Formula; Space group; expt.; Functional; Result
Cd1 Ra1 Si1 Te4; #3; -; HSE06+D3; formation energy -0.7 eV per atom
As2 S2 Se1; #5; "As2 S2 Se1 (amorphous): optical gap = 1.79 eV (298 K, glass; edge at 15% transmission, 0.178 cm thick (absorption about 8 cm-1), optical transmission)"; HSE06; calculated bandgap 1.6 eV